Calculated properties

crystal, symmetry, system, theory, remark, result
α-cristobalite SiO₂(101) slab terminated by single silanols at a coverage of 4.9 nm⁻², -, "(dimethylamino)trimethylsilane adsorbed, surface cell area 1.63 nm²", optB88-vdW//r2SCAN+rVV10, not checked against measurements, "molecular E_ads, negative for exothermic adsorption -1.18 eV"
wurtzite GaN co-doped with Ca (8.33% of cation sites) and Ti (8.33% of cation sites), -, "(0001) film, -2% epitaxial strain, one Ga₄₀Ca₄Ti₄N₄₈ SQS supercell", LDA, the same calculation in HSE06 missed its lab check, computed band gap Eg (counting any defect levels) 1.69 eV
an extra Cu atom in amorphous Si2N2O, -, "charge 0, mean over cells", r2SCAN+rVV10 on r2SCAN geometries, not checked against measurements; a learned potential made the glass; charge or spin leaves the guest in some cells; an electronic state is unsure; the guest binds to a flaw of the glass in some cells, barrier for 10 Å migration out of its deepest site 1.86 eV
the gas-phase ion-pair formation e⁻ + MoCl3Br2 → MoCl2Br2⁺ + Cl⁻ + e⁻, -, -, ωB97M-V//ωB97X-D3(BJ), not checked against measurements, reaction threshold energy from thermochemistry at 0 K 6.88 eV
bare Mo(110) surface, -, "reaction Mo(NtBu)2(NMe2)2 → Mo(NtBu)2(NMe2)* + NMe2* (Mo(NtBu)2(NMe2)2 = bis(tert-butylimido)bis(dimethylamido)molybdenum) at a full inhibitor layer of acetic acid (bound by AcOH → C2H3O* + O* + ½ H2; 3.9 per nm²), A = 1.54 nm², P = 10 Pa", transition-state theory on r2SCAN+rVV10, "not checked against measurements; from a constrained structure, not a true saddle; the product can fall back, so it assumes a further step that takes 1 s; with estimated vibrations", "common logarithm of the net per-site reaction rate in s⁻¹ at 150 °C, competition from other reactions ignored -26.6; common logarithm of the net per-site reaction rate in s⁻¹ at 250 °C, competition from other reactions ignored -25.2; common logarithm of the net per-site reaction rate in s⁻¹ at 350 °C, competition from other reactions ignored -24.3"
Si(110) with all other surface sites terminated by H, -, "reaction GeH3SiH3(g) → GeH3* + SiH3* (dissociative adsorption) at two bonded surface atoms (bare Si and bare Si), cell area 1.25 nm²", HSE06-D3(BJ)//r2SCAN+rVV10, not checked against measurements, pre-reaction adsorption energy (negative = energetically favorable) -0.70 eV; reaction energy ΔE (separated reactants → product) -2.77 eV
bare a-InGaZnO₄ surface, -, "C atom (bonded to 3 H and N; one of 6 alike) of intact adsorbed HfCp(NMe2)3, adsorbate coverage of 0.86 per nm²", HSE06 ΔSCF on r2SCAN+rVV10 geometries, "its lab check passed, but had no case like this; one small patch, and a learned potential made the glass", "EB(C 1s) (adsorbate-free surface E_vac = 0, calibrated to one experimental line) 291.08 eV"
cubic Na₃Pt₄Ge₄, "I-43m, no. 217", r2SCAN-relaxed structure, r2SCAN + Boltzmann transport with a constant mean free path, this method missed its lab check, "295 K ordinary Hall coeff. (low field, − for electrons, + for holes) 2.34 ×10⁻¹⁰ m³/C"
reaction Al(Me-amd)(C2H5)2* → Al(Me-amd)(C2H5)* + C2H5* on Al-terminated θ-CuAl2(001), -, "Me-amd: N,N'-dimethylacetamidinate", rev-vdW-DF2, the saddle has no imaginary mode on a rigid slab, "dTS(Al-C), breaking bond 2.19 angstrom; transition-state net Bader charge of the adsorbate -1.73 e; ZPE difference between transition state and initial state 0.02 eV"
ScAl7N8, Cm, "Zn on Sc's site, an ordered alloy", r²SCAN, -, "d_min(Zn–N), q = 0 1.96 angstrom; off-center displacement of Zn (charge state 0) 0.02 angstrom"
W, Im-3m, interstitial O, RPBE + defect scattering theory, spin-orbit coupling would change it, specific residual resistivity (dilute limit) 6.85 μΩ cm per at.%
a single Cu adatom on monolayer WSe2, -, -, r2SCAN+rVV10, -, minimum adatom–Se distance at the TS of the lowest-barrier hop 2.40 angstrom; height above the topmost atom of the clean surface at the saddle point of the lowest-barrier hop 1.74 angstrom; Bader charge at the saddle point for the most favorable hop 0.19 e; absolute Hirshfeld spin moment of the adatom at the saddle point of the easiest hop 0.47 Bohr magnetons
β-Si₃N₄, -, "sulfur-for-nitrogen substitution, N site with Si coordination number 3 and average bond distance 1.74 Å, supercell moment 0 μB for charge -1, 1 μB for charge -2, metastable atomic arrangement for charge -1", r²SCAN, it has rearranged away from the named sites; one charge is never the lowest (negative U); such energies were too low in their lab check, "vertical emission energy for radiative electron capture at charge state -1 0.11 eV; vertical electron photoionization energy of the defect in charge state -2 2.45 eV; Eem^vert (h⁺ capture, initial q = -2) 2.54 eV; E_abs for hole photoemission to the valence band from q = -1 (vertical) 4.88 eV"
dissociation of adsorbed Al(N(CH₃)₂)2I into adsorbed Al(N(CH₃)₂)I and N(CH₃)₂ on Al-terminated Al₃Ta(110), -, -, RPBE//rev-vdW-DF2, this method puts whole depositions too far uphill, reaction energy for separately adsorbed reactants and products 0.09 eV
Ti₂CdC MAX phase, -, r2SCAN-relaxed structure, HSE06, -, Sharvin conductance per unit area through the (0001) plane 0.185 ×10¹⁵ S/m²; Sharvin conductance per unit area through the (10-10) plane 0.634 ×10¹⁵ S/m²; Sharvin conductance per unit area through the (11-20) plane 0.615 ×10¹⁵ S/m²; Sharvin conductance per unit area through the (10-11) plane 0.625 ×10¹⁵ S/m²
amorphous In-Ga-Zn oxide (In:Ga:Zn = 2:1:1), -, "Ga atom (bonded to 4 O; 2.53 Å from the defect) at interstitial H (charge -1; as a hydroxyl; nearest metals Ga at 2.5 Å, Ga at 2.6 Å, In at 2.8 Å, Ga at 3.1 Å and Ga at 3.1 Å)", LAK on r2SCAN geometries, "such values missed their lab check; a learned potential made the glass; it may ionize in a larger cell; metals trap two of the electrons, and in HSE06 such forms are almost never as stable as charge +1; includes a lasting rearrangement of the glass", ⁷¹Ga QCC (C_Q) 26.1 MHz